{"formula": "Cs2PbClBr5", "sg": "I4mm", "xc": "PET-OMAD-S+D3(BJ) (machine-learned potential)", "G_VRH [GPa]": 9.09, "polycrystalline Young's modulus (Hill) [GPa]": 23.20, "C11 [GPa]": 32.26, "C12 [GPa]": 7.47, "C13 [GPa]": 12.75, "C33 [GPa]": 24.74}
{"formula": "Hf2CSb", "sg": "R-3m", "xc": "PET-OMat-S (machine-learned potential)", "G_VRH [GPa]": 43.68, "polycrystalline Young's modulus (Hill) [GPa]": 118.1, "C11 [GPa]": 196.3, "C12 [GPa]": 99.29, "C13 [GPa]": 106.4, "C33 [GPa]": 180.4}
{"formula": "CaRhAl5", "sg": "P4/mmm", "xc": "SevenNet-l3i5 (machine-learned potential)", "G_VRH [GPa]": 36.37, "polycrystalline Young's modulus (Hill) [GPa]": 94.88, "C11 [GPa]": 140.4, "C12 [GPa]": 39.41, "C13 [GPa]": 62.24, "C33 [GPa]": 119.1}
{"formula": "Cd7S4TeSe2", "sg": "Cm", "xc": "Stillinger-Weber (force field)", "G_VRH [GPa]": 33.95, "polycrystalline Young's modulus (Hill) [GPa]": 84.69, "ω_max(Γ) of the simulation cell [cm-1]": 369.5, "enthalpy of mixing ΔH_mix from the Imm2 end members Cd7S4Se3 and Cd7S4Te3 [meV per atom]": 2.748, "Poisson's ratio ν_H in the Hill approximation": 0.247, "polycrystalline longitudinal sound velocity [km s⁻¹]": 4.364}